Relaxed structures from a DFT study of these cases:
- (2,4-dimethylpentadienyl)(ethylcyclopentadienyl)ruthenium adsorbed on bare cubic TaN(100), distorted
- the reaction Ru(EtCp)(dmpd) → C14H19Ru* + H* (by C-H scission, on the surface's metal atoms; Ru(EtCp)(dmpd) = (2,4-dimethylpentadienyl)(ethylcyclopentadienyl)ruthenium) on bare cubic TaN(100), distorted
- the reaction Ru(EtCp)(dmpd) → C14H19Ru* + H* (by C-H scission, with the H going to the surface's N; Ru(EtCp)(dmpd) = (2,4-dimethylpentadienyl)(ethylcyclopentadienyl)ruthenium) on bare cubic TaN(100), distorted
- the reaction Ru(EtCp)(dmpd) → Ru(EtCp)* + dmpd* (Ru(EtCp)(dmpd) = (2,4-dimethylpentadienyl)(ethylcyclopentadienyl)ruthenium) on bare cubic TaN(100), distorted

They can include metastable forms and reference structures, such as a clean host or a free molecule. Learned potentials proposed many of the starting structures, and made any amorphous part.

A slab (C14H20N48RuTa48), relaxed in r2SCAN+rVV10 with the first 32 atoms held:
131
Lattice="12.4087 0 0 0 12.4087 0 0 0 27.5" pbc="T T F"
N 0 0 6
N 3.102 0 6
N 6.204 0 6
N 9.306 0 6
Ta 1.551 1.551 6
Ta 4.653 1.551 6
Ta 7.755 1.551 6
Ta 10.858 1.551 6
N 0 3.102 6
N 3.102 3.102 6
N 6.204 3.102 6
N 9.306 3.102 6
Ta 1.551 4.653 6
Ta 4.653 4.653 6
Ta 7.755 4.653 6
Ta 10.858 4.653 6
N 0 6.204 6
N 3.102 6.204 6
N 6.204 6.204 6
N 9.306 6.204 6
Ta 1.551 7.755 6
Ta 4.653 7.755 6
Ta 7.755 7.755 6
Ta 10.858 7.755 6
N 0 9.306 6
N 3.102 9.306 6
N 6.204 9.306 6
N 9.306 9.306 6
Ta 1.551 10.858 6
Ta 4.653 10.858 6
Ta 7.755 10.858 6
Ta 10.858 10.858 6
N 10.876 7.566 8.034
Ta 2.869 0.038 8.126
N 4.545 1.394 8.096
N 10.733 1.391 8.094
N 1.584 1.792 8.138
N 7.784 1.762 8.093
N 7.71 4.435 8.06
N 1.491 4.496 8.146
N 4.776 4.849 8.091
N 10.984 4.85 8.098
Ta 6.48 6.215 8.142
Ta 0.197 6.261 8.146
N 4.769 7.583 8.096
N 1.563 7.983 8.13
N 1.583 10.677 8.129
N 7.762 10.689 8.105
N 10.769 11.029 8.086
N 4.566 11.056 8.087
Ta 0.051 0.023 8.174
Ta 6.026 3.076 8.168
Ta 12.238 3.081 8.187
Ta 3.259 3.174 8.17
Ta 9.468 3.171 8.18
Ta 3.057 6.221 8.185
Ta 9.213 6.171 8.186
N 7.793 7.901 8.181
Ta 3.29 9.293 8.159
Ta 9.457 9.252 8.155
Ta 12.244 9.31 8.194
Ta 6.074 9.354 8.171
Ta 6.281 12.404 8.217
Ta 9.071 12.401 8.153
Ta 7.643 1.417 10.203
Ta 1.417 1.472 10.231
Ta 4.752 1.465 10.203
Ta 10.978 1.46 10.204
Ta 4.522 4.746 10.199
Ta 10.726 4.706 10.234
Ta 1.677 4.792 10.238
Ta 1.718 7.669 10.229
Ta 4.548 7.672 10.196
Ta 4.752 10.934 10.194
Ta 1.419 10.981 10.231
Ta 10.989 10.989 10.203
N 9.292 3.009 10.326
Ta 7.868 4.772 10.29
Ta 10.927 7.896 10.345
N 6.186 9.229 10.321
N 9.297 9.337 10.291
N 3.064 0.018 10.411
N 3.088 3.064 10.403
N 0.007 3.16 10.421
N 6.196 3.152 10.353
N 0.049 6.23 10.407
N 6.217 6.26 10.384
N 0.109 9.328 10.424
N 3.111 9.376 10.399
Ta 7.659 10.887 10.42
N 9.289 12.4 10.417
N 9.415 6.326 10.647
N 6.152 0.019 10.843
Ta 7.793 7.684 10.758
N 3.134 6.218 10.949
N 12.402 0.03 10.958
H 7.499 3.076 12.252
C 10.944 8.262 12.508
C 7.92 10.271 12.549
Ru 8.859 5.852 12.72
C 7.64 8.753 12.672
H 5.503 9.208 12.722
H 10.98 9.354 12.692
H 5.481 5.269 12.797
H 11.948 7.914 12.8
H 8.971 10.478 12.789
H 10.133 3.069 12.923
C 8 3.804 12.878
H 5.873 7.522 13.149
C 6.222 8.558 13.228
H 5.286 2.822 13.34
C 9.368 3.71 13.336
H 7.314 10.834 13.272
C 9.961 7.648 13.464
C 8.557 7.91 13.5
C 7.291 4.693 13.762
C 5.81 4.885 13.775
C 5.057 3.59 14.085
H 3.978 3.758 14.073
H 6.198 8.826 14.294
C 9.508 4.544 14.459
H 5.546 5.658 14.501
H 8.136 7.731 14.493
C 8.244 5.158 14.716
H 11.492 6.805 14.757
C 10.612 7.449 14.825
H 10.418 4.71 15.013
H 5.335 3.196 15.064
H 10.958 8.426 15.186
H 8.025 5.838 15.525
H 9.936 7.043 15.579

A slab (C14H20N48RuTa48), relaxed in r2SCAN+rVV10 with the first 32 atoms held:
131
Lattice="12.4087 0 0 0 12.4087 0 0 0 27.5" pbc="T T F"
N 0 0 6
N 3.102 0 6
N 6.204 0 6
N 9.306 0 6
Ta 1.551 1.551 6
Ta 4.653 1.551 6
Ta 7.755 1.551 6
Ta 10.858 1.551 6
N 0 3.102 6
N 3.102 3.102 6
N 6.204 3.102 6
N 9.306 3.102 6
Ta 1.551 4.653 6
Ta 4.653 4.653 6
Ta 7.755 4.653 6
Ta 10.858 4.653 6
N 0 6.204 6
N 3.102 6.204 6
N 6.204 6.204 6
N 9.306 6.204 6
Ta 1.551 7.755 6
Ta 4.653 7.755 6
Ta 7.755 7.755 6
Ta 10.858 7.755 6
N 0 9.306 6
N 3.102 9.306 6
N 6.204 9.306 6
N 9.306 9.306 6
Ta 1.551 10.858 6
Ta 4.653 10.858 6
Ta 7.755 10.858 6
Ta 10.858 10.858 6
Ta 2.893 0.015 8.146
N 4.631 1.362 8.115
N 10.854 1.412 8.095
N 7.759 1.726 8.119
N 1.574 1.757 8.102
Ta 3.303 3.102 8.142
Ta 9.456 3.116 8.128
N 1.57 4.472 8.111
N 4.595 4.842 8.109
N 10.865 4.832 8.137
Ta 2.885 6.219 8.138
Ta 9.156 6.188 8.118
N 4.601 7.586 8.104
N 10.835 7.594 8.138
N 7.766 7.919 8.129
N 1.589 7.969 8.11
Ta 3.311 9.335 8.148
Ta 9.45 9.331 8.115
N 1.577 10.684 8.116
N 7.748 10.706 8.101
N 10.862 11.033 8.143
N 4.633 11.069 8.112
Ta 9.159 12.404 8.113
Ta 0.136 0.023 8.203
Ta 6.052 3.108 8.201
N 7.749 4.481 8.155
Ta 0.143 6.221 8.213
Ta 6.282 6.2 8.226
Ta 6.072 9.329 8.221
Ta 12.287 3.093 8.295
Ta 12.298 9.322 8.262
Ta 6.325 12.395 8.288
Ta 4.74 1.541 10.214
Ta 7.639 1.476 10.207
Ta 1.453 1.582 10.205
Ta 1.447 4.623 10.218
Ta 10.941 4.551 10.232
Ta 4.763 4.724 10.226
Ta 7.619 7.63 10.233
Ta 4.766 7.675 10.221
Ta 1.458 7.766 10.215
Ta 10.964 7.846 10.23
Ta 1.455 10.781 10.213
Ta 4.746 10.85 10.213
N 9.328 0.007 10.275
Ta 7.624 4.755 10.25
N 9.302 9.301 10.293
Ta 10.969 10.747 10.332
Ta 10.923 1.613 10.38
N 3.133 3.111 10.372
N 9.274 3.116 10.353
N 3.068 6.198 10.389
N 9.295 6.205 10.357
N 3.139 9.293 10.384
Ta 7.7 10.969 10.396
N 3.062 12.405 10.362
N 12.399 12.39 10.447
N 6.224 3.111 10.585
N 12.364 6.198 10.584
N 6.241 9.293 10.553
N 6.119 0.014 10.719
N 0.052 3.115 10.754
N 0.075 9.258 10.809
N 6.171 6.199 10.923
H 9.019 8.395 12.478
C 10.544 1.282 12.596
H 0.764 0.544 12.678
H 9.45 1.328 12.66
C 8.116 11.119 12.651
C 10.728 11.015 12.849
H 8.127 12.204 12.848
H 11.518 10.302 13.088
C 9.37 10.453 13.1
C 11.12 0.018 13.163
H 10.927 2.122 13.185
H 7.265 10.692 13.191
C 9.282 8.978 13.375
C 0.167 0.18 13.531
H 10.224 8.584 13.766
H 0.618 11.654 13.871
H 8.499 8.787 14.112
H 0.274 0.925 14.322
Ru 9.817 11.724 14.678
H 0.033 9.566 14.923
C 0.237 9.55 15.995
H 1.285 9.28 16.138
H 0.608 11.665 16.232
H 12.038 8.758 16.436
H 9.742 9.445 16.438
C 9.745 10.525 16.445
C 9.068 0.315 16.503
H 8.44 1.193 16.481
H 7.567 11.051 16.472
C 8.599 11.363 16.481
C 10.931 11.365 16.468
C 10.478 0.315 16.563
H 11.113 1.189 16.588
C 12.344 10.902 16.631
H 0.149 10.847 17.706

A slab (C14H20N48RuTa48), relaxed in r2SCAN+rVV10 with the first 32 atoms held:
131
Lattice="12.4087 0 0 0 12.4087 0 0 0 27.5" pbc="T T F"
N 0 0 6
N 3.102 0 6
N 6.204 0 6
N 9.306 0 6
Ta 1.551 1.551 6
Ta 4.653 1.551 6
Ta 7.755 1.551 6
Ta 10.858 1.551 6
N 0 3.102 6
N 3.102 3.102 6
N 6.204 3.102 6
N 9.306 3.102 6
Ta 1.551 4.653 6
Ta 4.653 4.653 6
Ta 7.755 4.653 6
Ta 10.858 4.653 6
N 0 6.204 6
N 3.102 6.204 6
N 6.204 6.204 6
N 9.306 6.204 6
Ta 1.551 7.755 6
Ta 4.653 7.755 6
Ta 7.755 7.755 6
Ta 10.858 7.755 6
N 0 9.306 6
N 3.102 9.306 6
N 6.204 9.306 6
N 9.306 9.306 6
Ta 1.551 10.858 6
Ta 4.653 10.858 6
Ta 7.755 10.858 6
Ta 10.858 10.858 6
N 4.638 1.389 8.147
N 10.814 1.368 8.095
N 7.798 1.749 8.099
Ta 3.231 3.108 8.117
N 7.798 4.464 8.099
N 4.64 4.826 8.147
N 10.813 4.843 8.096
Ta 2.975 6.216 8.118
N 4.662 7.615 8.147
N 10.804 7.571 8.097
N 1.553 7.931 8.118
N 7.775 7.938 8.083
Ta 3.264 9.313 8.104
Ta 9.478 9.31 8.15
N 1.55 10.688 8.118
N 7.776 10.685 8.082
N 4.665 11.009 8.148
N 10.805 11.049 8.097
Ta 2.977 12.4 8.119
Ta 0.082 0.003 8.23
Ta 9.071 0.003 8.159
N 1.555 1.716 8.152
Ta 6.11 3.107 8.237
Ta 9.524 3.105 8.163
Ta 12.254 3.106 8.194
N 1.552 4.495 8.152
Ta 0.081 6.208 8.23
Ta 6.356 6.226 8.193
Ta 9.071 6.211 8.158
Ta 12.245 9.31 8.186
Ta 6.357 12.398 8.193
Ta 6.145 9.312 8.344
Ta 1.419 1.45 10.239
Ta 10.97 1.484 10.213
Ta 7.629 1.645 10.217
Ta 4.768 1.675 10.243
Ta 4.768 4.543 10.243
Ta 7.629 4.572 10.217
Ta 10.97 4.733 10.214
Ta 1.419 4.767 10.239
Ta 1.423 7.642 10.209
Ta 10.979 7.685 10.208
Ta 10.978 10.939 10.209
Ta 1.424 10.983 10.209
N 3.077 0.019 10.348
N 9.292 0.014 10.312
N 3.076 6.198 10.348
N 9.292 6.203 10.313
N 3.102 9.313 10.253
N 9.372 9.313 10.322
N 3.098 3.109 10.356
N 9.333 3.109 10.37
Ta 4.805 7.902 10.392
Ta 4.805 10.724 10.393
N 6.161 0.014 10.514
N 6.161 6.204 10.514
Ta 7.664 7.869 10.455
N 0.035 9.313 10.521
Ta 7.664 10.757 10.455
N 0.026 3.109 10.556
N 12.377 0.008 10.893
N 6.218 3.108 10.92
N 12.377 6.207 10.895
N 6.1 9.313 11.224
H 2.571 7.923 12.398
H 2.572 10.71 12.4
C 7.992 7.686 12.615
C 7.991 10.943 12.615
H 8.25 6.626 12.744
H 8.247 12.003 12.742
H 8.932 8.232 12.786
H 8.933 10.4 12.786
C 3.063 8.595 13.088
Ru 5.181 9.314 13.129
C 3.064 10.036 13.089
C 6.995 8.043 13.684
C 6.996 10.586 13.684
H 6.239 0.177 13.96
H 6.237 6.044 13.958
C 3.649 8.167 14.306
C 6.938 9.314 14.325
C 3.65 10.461 14.307
C 6.671 6.849 14.558
H 3.778 7.139 14.608
H 3.78 11.489 14.611
C 6.673 11.779 14.559
H 7.593 6.456 15.004
H 7.595 12.171 15.006
C 3.997 9.314 15.078
H 5.979 7.086 15.365
H 6.638 9.314 15.37
H 5.98 11.542 15.366
C 4.416 9.313 16.512
H 5.032 8.436 16.727
H 5.03 10.19 16.729
H 2.572 8.43 17.248
H 2.571 10.192 17.251
C 3.19 9.311 17.429
H 3.491 9.309 18.478

A slab (C14H20N48RuTa48), relaxed in r2SCAN+rVV10 with the first 32 atoms held:
131
Lattice="12.4087 0 0 0 12.4087 0 0 0 27.5" pbc="T T F"
N 0 0 6
N 3.102 0 6
N 6.204 0 6
N 9.306 0 6
Ta 1.551 1.551 6
Ta 4.653 1.551 6
Ta 7.755 1.551 6
Ta 10.858 1.551 6
N 0 3.102 6
N 3.102 3.102 6
N 6.204 3.102 6
N 9.306 3.102 6
Ta 1.551 4.653 6
Ta 4.653 4.653 6
Ta 7.755 4.653 6
Ta 10.858 4.653 6
N 0 6.204 6
N 3.102 6.204 6
N 6.204 6.204 6
N 9.306 6.204 6
Ta 1.551 7.755 6
Ta 4.653 7.755 6
Ta 7.755 7.755 6
Ta 10.858 7.755 6
N 0 9.306 6
N 3.102 9.306 6
N 6.204 9.306 6
N 9.306 9.306 6
Ta 1.551 10.858 6
Ta 4.653 10.858 6
Ta 7.755 10.858 6
Ta 10.858 10.858 6
Ta 9.152 0.02 8.109
N 4.6 1.37 8.108
N 10.857 1.363 8.145
N 1.59 1.725 8.109
Ta 9.459 3.08 8.107
N 1.627 4.464 8.105
N 7.8 4.544 8.129
N 4.644 4.847 8.064
N 10.821 4.825 8.149
Ta 2.916 6.232 8.146
N 4.67 7.577 8.074
N 10.964 7.583 8.124
N 1.541 7.943 8.058
N 7.627 7.919 8.096
Ta 9.389 9.185 8.139
N 1.58 10.655 8.103
N 7.798 10.683 8.143
N 10.792 10.956 8.13
N 4.558 11.058 8.105
Ta 6.278 0.005 8.216
N 7.756 1.734 8.154
Ta 3.334 3.121 8.167
Ta 6.062 3.119 8.205
Ta 12.334 3.096 8.225
Ta 0.186 6.185 8.204
Ta 9.212 6.316 8.152
Ta 3.302 9.277 8.168
Ta 6.01 9.334 8.175
Ta 0.133 12.382 8.2
Ta 2.866 12.395 8.157
Ta 6.269 6.203 8.337
Ta 12.329 9.288 8.3
Ta 7.617 1.425 10.25
Ta 4.768 1.457 10.229
Ta 1.421 1.621 10.231
Ta 10.975 1.663 10.245
Ta 1.41 4.526 10.247
Ta 10.991 4.531 10.245
Ta 7.684 4.723 10.227
Ta 7.751 7.674 10.212
Ta 10.953 7.832 10.238
Ta 10.936 10.738 10.23
Ta 1.43 10.813 10.22
Ta 4.767 10.96 10.217
Ta 7.605 10.97 10.235
Ta 4.738 4.709 10.331
N 3.081 6.168 10.279
Ta 1.515 7.752 10.322
N 3.127 9.344 10.349
N 9.283 12.4 10.345
N 3.057 0.012 10.37
N 3.114 3.065 10.355
N 9.313 3.09 10.352
N 9.345 6.169 10.403
Ta 4.722 7.711 10.373
N 9.283 9.311 10.398
N 6.255 3.087 10.549
N 12.37 6.176 10.514
N 6.23 9.312 10.496
N 12.345 12.396 10.55
N 6.258 6.226 10.671
N 0.02 9.3 10.762
N -0.001 3.072 10.965
N 6.181 12.407 10.957
H 3.233 4.798 12.337
H 1.687 6.32 12.353
C 4.371 4.917 12.586
C 1.815 7.47 12.565
C 4.43 7.527 12.592
H 5.146 8.243 13.021
H 0.948 7.833 13.122
H 4.705 4.045 13.157
C 4.696 6.173 13.236
C 3.068 7.825 13.197
H 3.255 9.914 13.503
H 6.777 6.305 13.629
Ru 2.623 5.743 13.857
H 0.322 3.903 14.053
C 3.033 9.019 14.106
C 5.848 6.146 14.198
H 2.055 9.17 14.568
H 2.75 2.954 14.731
C 1.055 4.407 14.666
H 5.938 5.193 14.725
H 5.785 6.955 14.928
H 3.798 8.968 14.883
C 2.334 3.904 15.034
C 0.941 5.714 15.243
H 0.085 6.369 15.159
C 2.985 4.872 15.863
C 2.114 5.99 16.024
H 3.961 4.761 16.308
H 1.915 8.058 16.464
H 4.399 7.481 16.558
C 2.294 7.154 16.946
C 3.728 7.366 17.41
H 1.651 6.992 17.82
H 4.082 6.519 18.001
H 3.807 8.259 18.03

A slab (C14H20N48RuTa48), relaxed in r2SCAN+rVV10 with the first 32 atoms held:
131
Lattice="12.4087 0 0 0 12.4087 0 0 0 27.5" pbc="T T F"
N 0 0 6
N 3.102 0 6
N 6.204 0 6
N 9.306 0 6
Ta 1.551 1.551 6
Ta 4.653 1.551 6
Ta 7.755 1.551 6
Ta 10.858 1.551 6
N 0 3.102 6
N 3.102 3.102 6
N 6.204 3.102 6
N 9.306 3.102 6
Ta 1.551 4.653 6
Ta 4.653 4.653 6
Ta 7.755 4.653 6
Ta 10.858 4.653 6
N 0 6.204 6
N 3.102 6.204 6
N 6.204 6.204 6
N 9.306 6.204 6
Ta 1.551 7.755 6
Ta 4.653 7.755 6
Ta 7.755 7.755 6
Ta 10.858 7.755 6
N 0 9.306 6
N 3.102 9.306 6
N 6.204 9.306 6
N 9.306 9.306 6
Ta 1.551 10.858 6
Ta 4.653 10.858 6
Ta 7.755 10.858 6
Ta 10.858 10.858 6
N 7.535 4.602 8.025
N 7.848 7.808 8.033
Ta 9.119 0.002 8.108
N 4.596 1.368 8.108
N 10.799 1.496 8.123
N 1.639 1.706 8.1
N 1.647 4.646 8.067
N 10.953 4.766 8.119
Ta 3.177 6.387 8.129
N 10.799 7.578 8.099
N 1.552 7.89 8.086
Ta 9.457 9.311 8.119
N 1.599 10.634 8.118
N 7.746 10.651 8.129
N 4.626 10.916 8.107
N 10.835 11.049 8.134
Ta 2.912 12.379 8.149
Ta 0.145 0.003 8.194
Ta 6.29 0.004 8.212
N 7.737 1.745 8.153
Ta 3.318 3.138 8.15
Ta 12.38 3.106 8.22
Ta 9.29 3.279 8.163
N 4.66 4.844 8.152
Ta 9.198 6.024 8.153
Ta 6.16 6.354 8.248
Ta 3.297 9.143 8.169
Ta 6.076 9.149 8.182
Ta 12.325 9.276 8.245
Ta 6.04 3.14 8.299
Ta 0.12 6.256 8.264
N 4.661 7.686 8.953
Ta 4.766 1.492 10.238
Ta 1.401 1.691 10.237
Ta 10.973 1.716 10.236
Ta 1.403 4.582 10.213
Ta 11.001 4.576 10.244
N 2.992 6.141 10.25
Ta 10.994 7.874 10.215
Ta 10.967 10.789 10.215
Ta 1.452 10.906 10.21
Ta 4.784 11.009 10.218
Ta 7.643 11.008 10.232
N 9.284 0.023 10.338
Ta 7.612 1.481 10.265
N 9.473 6.229 10.251
N 3.073 0.033 10.377
N 3.092 3.066 10.35
N 9.31 3.098 10.413
Ta 4.678 4.628 10.358
Ta 7.765 4.733 10.391
Ta 7.795 7.615 10.358
Ta 1.533 7.721 10.39
N 9.329 9.333 10.353
N 3.152 9.378 10.385
N 12.351 0.051 10.537
N 6.238 3.101 10.626
N 12.376 6.21 10.572
N 6.248 9.336 10.593
N 6.103 6.22 10.68
N 0.07 9.354 10.698
Ta 4.74 7.96 10.924
N 6.203 0.028 10.978
N 12.403 3.11 11.01
H 2.661 5.077 12.235
C 8.083 6.984 12.442
C 8.088 5.411 12.483
C 1.921 7.551 12.571
C 3.508 4.685 12.807
H 9.066 5.036 12.837
Ru 5.237 6.149 12.808
H 9.051 7.39 12.792
H 3.318 9.845 12.811
H 3.514 3.598 12.854
H 1.464 6.627 12.939
C 3.37 7.668 13.086
H 1.355 8.362 13.056
C 7.01 7.358 13.422
C 7.011 5.096 13.485
C 3.69 9.107 13.524
H 4.759 9.279 13.68
H 6.907 8.389 13.75
H 6.901 4.088 13.88
C 3.689 5.326 14.084
C 3.748 6.743 14.164
C 6.752 6.261 14.297
H 3.184 9.316 14.476
H 3.992 7.161 15.139
H 4.668 3.761 15.215
C 3.827 4.453 15.301
H 2.921 3.848 15.394
C 6.578 6.34 15.787
H 5.61 8.293 15.912
H 5.754 5.72 16.133
H 7.354 8.336 16.131
H 3.931 5.028 16.22
H 7.478 5.878 16.214
C 6.455 7.754 16.344
H 6.32 7.731 17.427

A slab (C14H20N48RuTa48), relaxed in r2SCAN+rVV10 with the first 32 atoms held:
131
Lattice="12.4087 0 0 0 12.4087 0 0 0 27.5" pbc="T T F"
N 0 0 6
N 3.102 0 6
N 6.204 0 6
N 9.306 0 6
Ta 1.551 1.551 6
Ta 4.653 1.551 6
Ta 7.755 1.551 6
Ta 10.858 1.551 6
N 0 3.102 6
N 3.102 3.102 6
N 6.204 3.102 6
N 9.306 3.102 6
Ta 1.551 4.653 6
Ta 4.653 4.653 6
Ta 7.755 4.653 6
Ta 10.858 4.653 6
N 0 6.204 6
N 3.102 6.204 6
N 6.204 6.204 6
N 9.306 6.204 6
Ta 1.551 7.755 6
Ta 4.653 7.755 6
Ta 7.755 7.755 6
Ta 10.858 7.755 6
N 0 9.306 6
N 3.102 9.306 6
N 6.204 9.306 6
N 9.306 9.306 6
Ta 1.551 10.858 6
Ta 4.653 10.858 6
Ta 7.755 10.858 6
Ta 10.858 10.858 6
Ta 9.194 0.045 8.127
N 4.611 1.362 8.098
N 1.596 1.729 8.099
N 7.733 1.721 8.143
Ta 9.428 3.051 8.109
N 1.603 4.46 8.103
N 7.76 4.514 8.145
N 4.627 4.832 8.128
N 10.826 4.796 8.119
Ta 2.912 6.198 8.12
Ta 9.142 6.235 8.101
N 4.628 7.596 8.13
N 10.867 7.572 8.129
N 1.6 7.933 8.104
Ta 9.439 9.277 8.108
N 1.597 10.661 8.097
N 7.797 10.717 8.134
N 10.844 11.012 8.149
N 4.609 11.057 8.096
Ta 6.293 0.005 8.239
N 10.896 1.376 8.159
Ta 3.337 3.108 8.163
Ta 6.052 3.124 8.183
Ta 12.332 3.094 8.234
Ta 0.146 6.191 8.185
N 7.729 7.916 8.16
Ta 3.336 9.312 8.162
Ta 6.063 9.311 8.182
Ta 12.329 9.298 8.23
Ta 0.164 12.396 8.195
Ta 2.885 12.402 8.162
Ta 6.254 6.214 8.348
Ta 7.634 1.434 10.241
Ta 4.771 1.475 10.218
Ta 1.438 1.63 10.223
Ta 10.994 1.66 10.249
Ta 10.99 4.525 10.219
Ta 1.424 4.565 10.209
N 3.004 6.206 10.222
N 9.329 6.205 10.246
Ta 1.425 7.834 10.21
Ta 10.989 7.877 10.227
Ta 10.995 10.744 10.24
Ta 1.436 10.772 10.22
Ta 4.774 10.942 10.217
Ta 7.634 10.98 10.233
N 3.126 3.102 10.343
N 9.327 3.083 10.309
N 3.127 9.303 10.34
N 9.332 9.324 10.31
N 9.303 0.001 10.354
Ta 7.642 4.788 10.384
Ta 7.644 7.625 10.396
N 3.076 12.407 10.369
N 6.222 3.118 10.534
Ta 4.745 4.787 10.469
N 12.377 6.198 10.52
Ta 4.746 7.631 10.47
N 6.227 9.3 10.536
N 12.385 12.404 10.55
N 6.182 0.002 10.916
N 0.027 3.093 10.927
N 0.027 9.31 10.924
N 6.287 6.205 11.183
H 9.59 5.233 12.476
C 4.155 5.418 12.521
C 4.156 6.995 12.521
H 9.593 7.176 12.48
H 8.737 3.65 12.587
H 8.741 8.76 12.593
C 8.69 4.714 12.813
H 3.152 5.024 12.77
H 3.154 7.39 12.77
C 8.691 7.695 12.816
Ru 6.943 6.205 13.119
C 5.125 5.076 13.619
C 5.126 7.336 13.619
H 5.215 4.057 13.988
H 5.218 8.355 13.988
C 8.322 4.937 14.196
C 8.323 7.47 14.199
H 7.41 3.013 14.437
H 7.407 9.391 14.447
C 5.322 6.206 14.478
C 8.358 6.203 14.84
C 8.001 3.72 15.021
C 8.005 8.685 15.026
H 8.93 3.215 15.301
H 8.935 9.194 15.298
H 7.457 3.959 15.935
H 8.097 6.202 15.895
H 7.471 8.445 15.945
C 5.381 6.207 15.974
H 3.408 5.326 16.193
H 3.409 7.089 16.191
H 5.912 5.326 16.344
H 5.912 7.087 16.343
C 3.955 6.208 16.533
H 3.96 6.208 17.625

A slab (C14H20N48RuTa48), relaxed in r2SCAN+rVV10 with the first 32 atoms held:
131
Lattice="12.4087 0 0 0 12.4087 0 0 0 27.5" pbc="T T F"
N 0 0 6
N 3.102 0 6
N 6.204 0 6
N 9.306 0 6
Ta 1.551 1.551 6
Ta 4.653 1.551 6
Ta 7.755 1.551 6
Ta 10.858 1.551 6
N 0 3.102 6
N 3.102 3.102 6
N 6.204 3.102 6
N 9.306 3.102 6
Ta 1.551 4.653 6
Ta 4.653 4.653 6
Ta 7.755 4.653 6
Ta 10.858 4.653 6
N 0 6.204 6
N 3.102 6.204 6
N 6.204 6.204 6
N 9.306 6.204 6
Ta 1.551 7.755 6
Ta 4.653 7.755 6
Ta 7.755 7.755 6
Ta 10.858 7.755 6
N 0 9.306 6
N 3.102 9.306 6
N 6.204 9.306 6
N 9.306 9.306 6
Ta 1.551 10.858 6
Ta 4.653 10.858 6
Ta 7.755 10.858 6
Ta 10.858 10.858 6
Ta 2.933 0.012 8.147
N 4.59 1.49 8.065
N 10.754 1.457 8.119
N 7.747 1.697 8.102
N 1.725 1.776 8.114
Ta 6.032 3.241 8.149
Ta 9.319 3.233 8.126
N 7.596 4.62 8.138
N 1.561 4.725 8.096
N 10.987 4.735 8.086
Ta 9.207 5.985 8.057
N 1.686 7.738 8.116
N 10.644 7.657 8.131
Ta 6.027 9.084 8.15
N 7.579 10.64 8.141
N 1.58 10.658 8.052
N 4.629 10.911 8.071
N 10.932 10.951 8.11
Ta 9.151 12.322 8.117
Ta 6.283 -0.001 8.194
Ta 0.128 0.059 8.166
Ta 12.393 3.07 8.211
Ta 3.298 3.319 8.155
Ta 3.298 6.231 8.181
Ta 6.065 6.19 8.188
Ta 0.004 6.399 8.215
N 7.763 7.704 8.184
Ta 3.31 9.1 8.16
Ta 12.374 9.176 8.195
Ta 9.306 9.343 8.259
N 4.669 4.794 8.93
N 4.687 7.601 9.08
N 9.381 6.049 10.099
Ta 1.468 11.022 10.148
Ta 7.619 1.437 10.221
Ta 4.722 1.463 10.175
Ta 1.411 1.669 10.246
Ta 10.999 1.69 10.238
Ta 1.362 4.499 10.235
Ta 11.012 4.531 10.209
Ta 10.757 10.837 10.194
Ta 7.609 11.022 10.247
Ta 4.681 11.095 10.17
N 2.725 6.227 10.337
Ta 10.714 7.864 10.296
N 3.017 9.486 10.252
N 9.3 0.059 10.397
N 3.113 3.102 10.4
N 9.311 3.094 10.406
N 6.599 5.893 10.404
Ta 1.312 7.839 10.361
N 12.318 0.034 10.521
N 3.02 0.09 10.456
N 12.302 6.24 10.464
N 6.193 9.469 10.526
Ta 8.022 7.675 10.559
N 9.179 9.491 10.572
N 12.326 9.463 10.553
N 6.322 3.019 10.658
Ta 4.99 4.457 10.843
N 6.179 0.027 11.009
Ta 4.667 8.259 10.976
N 0.002 3.08 11.064
Ta 8.159 4.743 11.091
H 3.202 6.065 11.237
Ru 6.072 6.452 12.373
C 9.304 7.217 12.39
C 1.863 7.758 12.543
C 9.312 5.714 12.691
C 3.29 8.292 12.721
H 2.57 10.34 12.678
C 4.411 5.058 12.788
H 10.165 7.808 12.773
H 1.798 6.709 12.859
C 7.984 7.725 12.952
H 10.22 5.297 13.134
H 1.182 8.321 13.198
H 7.895 8.772 13.233
C 3.287 9.724 13.233
H 4.269 10.22 13.16
H 4.671 4.1 13.288
C 8.035 5.448 13.428
C 4.325 7.508 13.44
C 4.39 6.091 13.756
C 7.463 6.719 13.887
H 7.939 4.575 14.072
H 4.773 8.09 14.25
H 2.994 9.762 14.292
C 4.385 5.711 15.215
C 7.303 7.041 15.344
H 5.007 4.837 15.418
H 3.356 5.454 15.487
H 6.617 7.884 15.476
H 9.096 8.264 15.507
H 6.871 6.185 15.865
H 4.686 6.535 15.86
H 9.358 6.556 15.859
C 8.656 7.383 15.978
H 8.547 7.587 17.044
